| Compound | Symmetry | Case | Theory | Remark | Result | observed |
|---|---|---|---|---|---|---|
| Cu2 Rh1 Se4 | No. 10 | Cl dopant on a Se site (next to 2 Cu and 2 Rh), on 1 of 16 sublattice sites | r²SCAN+SOC | - | density of states within about 0.4 eV of the Fermi energy 0.426 states/eV per atom | - |
| Mo1 S1 Se9 Ta4 | No. 8 | Bi dopant on a Se site (site 9 of 9), on 1 of 27 sublattice sites | HSE12 | - | density of states within about 0.4 eV of the Fermi energy 0.517 states/eV per atom | - |
| Ti3VGe4Si4 | C2 | neutral Ge vacancy (next to 3 Ge, 2 Si, 2 Ti and 3 V), 36-atom cell | LDA | - | density of states within about 0.4 eV of the Fermi energy 0.450 states/eV per atom | - |
| perovskite SrFeO3 | - | - | v2-sregTM | - | density of states within about 0.4 eV of the Fermi energy 0.236 states/eV per atom; spin polarisation of the electronic states near the Fermi level -29.90 %; maximum local spin moment 2.958 μB | ordered moment = 2.7 μB (perovskite, for Fe, 77 K, helical spin structure) |
| Mg2 Rh1 Sn1 | No. 194 | Au dopant on a Rh site, on 1 of 8 sublattice sites | HISS | - | density of states within about 0.4 eV of the Fermi energy 0.229 states/eV per atom | - |
| Al1 Au2 Ba1 Ga1 | No. 119 | neutral Al on the Ba site, simulation box of 25 atoms | PBEsol | - | density of states within about 0.4 eV of the Fermi energy 0.477 states/eV per atom | - |
| CaMg5Cu2 | Immm | - | optB88-vdW | - | density of states within about 0.4 eV of the Fermi energy 0.481 states/eV per atom | - |
| Al11 Hf5 | No. 99 | Zn dopant on an Al site (site 2 of 7), on 1 of 22 sublattice sites | HSE06 | - | density of states within about 0.4 eV of the Fermi energy 0.286 states/eV per atom | - |
| Ba1 Ir2 | No. 212 | Cu dopant on an Ir site, on 1 of 16 sublattice sites | r2SCAN | - | density of states within about 0.4 eV of the Fermi energy 0.590 states/eV per atom | - |
| HfZr | P-6m2 | neutral Zr vacancy, under +3% of biaxial strain in the (0001) plane, 36-atom cell | PBEsol | - | density of states within about 0.4 eV of the Fermi energy 1.005 states/eV per atom | - |
| Hf4 Sc3 Zr4 | No. 2 | - | r2SCAN | - | density of states within about 0.4 eV of the Fermi energy 1.302 states/eV per atom | - |
| Ni3Ti-type TiPd3 | - | Pt dopant on a Ti site (site 1 of 2), on 1 of 12 sublattice sites | PBEsol | - | density of states within about 0.4 eV of the Fermi energy 0.422 states/eV per atom | - |
| HfPt2Si2 | I4/mmm | neutral Si vacancy, 25-atom cell | r2SCAN | - | density of states within about 0.4 eV of the Fermi energy 0.466 states/eV per atom | - |
| Cr1 Ni6 Sb1 | No. 123 | - | r2SCAN | - | density of states within about 0.4 eV of the Fermi energy 0.988 states/eV per atom; spin polarisation of the electronic states near the Fermi level 29.26 %; maximum local spin moment 2.596 μB | - |
| Al1 In1 Zr6 | No. 200 | neutral vacancy on the In sublattice, simulation box of 32 atoms | HISS | - | density of states within about 0.4 eV of the Fermi energy 0.901 states/eV per atom | - |
| C1 Co1 Cr2 Ir1 | No. 12 | - | r2SCAN | - | density of states within about 0.4 eV of the Fermi energy 0.947 states/eV per atom | - |
| Nb1 Ru6 Ta1 | No. 139 | neutral vacancy on the Ta sublattice, simulation box of 32 atoms | MS0 | - | density of states within about 0.4 eV of the Fermi energy 1.110 states/eV per atom | - |
| Au1 In1 Sn1 | No. 131 | - | r²SCAN+SOC | - | density of states within about 0.4 eV of the Fermi energy 0.337 states/eV per atom | - |
| B2 Ir3 Tb1 | No. 191 | S dopant on a B site, on 1 of 12 sublattice sites | r2SCAN | - | density of states within about 0.4 eV of the Fermi energy 0.382 states/eV per atom; spin polarisation of the electronic states near the Fermi level -20.36 %; total magnetic moment per cell 35.96 μB; maximum local spin moment 5.835 μB | - |
| CaPt4Au8 | C2/m | - | HSE06 | - | density of states within about 0.4 eV of the Fermi energy 0.329 states/eV per atom | - |
| Ir3 Rh1 Si4 | No. 6 | In dopant on a Si site (site 3 of 4), on 1 of 16 sublattice sites | OFR2 | - | density of states within about 0.4 eV of the Fermi energy 0.380 states/eV per atom | - |
| C4 O1 Ti5 | No. 166 | P dopant on a C site (site 1 of 2), on 1 of 16 sublattice sites | r²SCAN+rVV10 | - | density of states within about 0.4 eV of the Fermi energy 0.339 states/eV per atom | - |
| Cd6 Cu1 In1 O8 | No. 111 | neutral vacancy on the O sublattice (next to 3 Cd and 1 Cu), simulation box of 32 atoms | r2SCAN | doubtful: it relaxed to a cell whose proportions differ from the given one's by over 8% | density of states within about 0.4 eV of the Fermi energy 0.118 states/eV per atom; spin polarisation of the electronic states near the Fermi level -31.60 %; total magnetic moment per cell 0.635 μB; maximum local spin moment 0.487 μB | - |
| Cr3Si-type Ti3Pt | - | Ir dopant on a Pt site, doped with 12.5% iridium | HSE06 | - | density of states within about 0.4 eV of the Fermi energy 0.865 states/eV per atom | - |
| Pt5 S4 Se3 Te3 | No. 156 | neutral native Te interstitial, simulation box of 45 atoms | vdW-DF-cx | - | density of states within about 0.4 eV of the Fermi energy 0.303 states/eV per atom | - |
| Co1 Cu5 Ni2 | No. 6 | - | r2SCAN | - | density of states within about 0.4 eV of the Fermi energy 0.645 states/eV per atom; spin polarisation of the electronic states near the Fermi level -49.01 %; maximum local spin moment 2.017 μB | - |
| Au1 Pd8 Y3 | No. 8 | - | WC | - | density of states within about 0.4 eV of the Fermi energy 0.496 states/eV per atom | - |
| Zr3O | R-3c | Sn substituting for Zr, 1 in 24 | r2SCAN | - | density of states within about 0.4 eV of the Fermi energy 0.567 states/eV per atom | - |
| Hf1 Mo1 Rh1 Zr1 | No. 99 | Ag dopant on a Rh site, on 1 of 8 sublattice sites | r²SCAN+D3(BJ)-ATM+SOC | - | density of states within about 0.4 eV of the Fermi energy 0.742 states/eV per atom | - |
| Co1 In2 Sc3 | No. 123 | neutral vacancy on the Sc sublattice (12-fold site), simulation box of 24 atoms | HSE06 | doubtful | density of states within about 0.4 eV of the Fermi energy 0.296 states/eV per atom | - |
| B4 Co6 Mn1 Ni1 | No. 38 | - | r2SCAN | - | density of states within about 0.4 eV of the Fermi energy 0.659 states/eV per atom; spin polarisation of the electronic states near the Fermi level -48.70 %; maximum local spin moment 3.160 μB; energy relative to the composition-weighted average of MnCo3B2 and NiCo3B2 in their Fmm2 forms 5.261 meV/atom | - |
| Ca2 Mg3 Zn1 | No. 194 | - | HSE06 | - | density of states within about 0.4 eV of the Fermi energy 0.488 states/eV per atom | - |